Calculated properties

| Compound | System | Theory | Remark | log10 kf(200 °C) in s⁻¹ | log10 kf(300 °C) in s⁻¹ | log10 kf(400 °C) in s⁻¹ | log10 of the reverse rate constant in s⁻¹ at 300 °C, per site at unit coverages | log10 of the reactive sticking probability at 300 °C, assuming no blocking by the layer |
|---|---|---|---|---|---|---|---|---|
| the reaction SiH2I2* → SiH2I* + I* on Si-terminated NiSi2(111) precovered with 6.1 I per nm² | 1.15 nm² cell | harmonic transition-state theory on optB88-vdW//rev-vdW-DF2 | the same calculation in rev-vdW-DF2 missed its lab check on clean surfaces' barriers | 3.2 | 4.8 | 5.9 | 6.8 | -6.5 |